CdLi2SiSeS2Te (space group P1)
functional: r2SCAN
remark: doubtful: it includes the strain energy of another functional's geometry
energy of mixing ΔE_mix (reference states: Li2CdSiSe3Te and Li2CdSiS3Te, both in space group Cm): -2.079 meV per atom